Simulation summary

monoclinic C₄H₈N₁₂O₆ [P2₁/c, monoclinic] was studied in MACE-MPA-0+D3(BJ) (machine-learned potential) (remark: doubtful: it relaxed to a cell whose proportions differ from the given one's by over 8%), where its energy of formation equals -0.28 eV per atom.
Within PBEsol, rhombohedral C2 Cd1 Fe1 O6 [R3̄, rhombohedral] is found to have an energy of formation of -1.31 eV per atom.